- intermetallic Rh3Pt3Au2Zn4 [I4/mmm, no. 139], -0.8% [001] uniaxial strain: r2SCAN meta-GGA cell length a 4.225 Å, c 19.47 Å, density 14.81 g cm⁻³, average distance from each atom to its closest neighbor 2.616 Å, shortest bond length from Rh to its first coordination sphere 2.575 Å, longest Rh bond length in the first coordination shell 3.003 Å
- L12 NbRu3 [Pm-3m], +1% uniaxial strain along [001]: HSE06 hybrid DFT calculated electronic band gap 0.00 eV [expt.: unstrained NbRu3 (phase not stated): band gap = 0 eV (a metal, no gap)]
- W2InGaO8 (tungsten indium gallium oxide) [Imm2, no. 44], under an applied pressure of 3 GPa: DFT (PBEsol) lowest optical-branch frequency at the BZ center (negative for an imaginary mode) 83.82 1/cm
- Na2CoO2 (sodium cobalt oxide) [R-3m, no. 166]: SevenNet-0 (machine-learned potential) lowest optical-branch frequency at the BZ center (negative for an imaginary mode) 104.5 1/cm
- intermetallic NbIrPb [F-43m, no. 216]: DFT (PBEsol) mean atomic volume 20.3 Å³/atom
- PtAl4Si (platinum aluminum silicide) [R-3m, no. 166]: DFT (PBEsol) C33 182.0 GPa, C44 49.60 GPa, Drude plasma energy ħω_p averaged over directions 6.025 eV, basal-plane Drude plasma energy ħω_p 6.800 eV, Drude plasma energy ħω_p along the c axis 4.055 eV, mean ρ_0 × λ over crystal directions 12.40 10⁻¹⁶ Ω m²
- AsCuLa2S5 [Ima2, no. 46]: GW (G₀W₀@PBE) calculated direct band gap 2.465 eV
- CuC4N2H4Cl2 [C2/m, no. 12]: HSE06+D3(BJ) maximum site-projected spin moment 0.690 μB
- Fe2Co3Ge [P-3m1], -3% uniaxial strain along [0001], other dimensions held: r2SCAN meta-GGA (remark: without LO-TO splitting) top zone-centre optical mode 310 1/cm
- GaGe [Cm]: HSE06 hybrid DFT calculated electronic band gap 0.00 eV
- La3YO [Pm-3m], at 1.5 GPa: DFT-LDA calculated electronic band gap 0.00 eV
- Cd2Mg2SSe2Te [P1, no. 1]: DFT-LDA calculated direct band gap 1.543 eV